{"compound": "gaseous TaCl4(OCH2CF3)⁻", "system": "doublet, anion of: tetrachloro(2,2,2-trifluoroethoxo)tantalum", "method": "ωB97X-D3(BJ)", "highest chlorine atomic spin population (Hirshfeld)": 0.07, "Hirshfeld spin population on the 2,2,2-trifluoroethoxo ligand": 0.00}
{"compound": "gaseous SnCl3(OSiH3)⁺", "system": "doublet, cation of: trichloro(siloxo)tin", "method": "ωB97X-D3(BJ)", "remark": "the ion is at best metastable", "highest chlorine atomic spin population (Hirshfeld)": 0.01, "Hirshfeld spin population on the siloxo ligand": 0.98}